DFT results

Hf4NbC4 (001) (space group I4/m), terminated by Hf4NbC4 over Hf4NbC4 by DFT (r2SCAN) -> electron work function 3.65 eV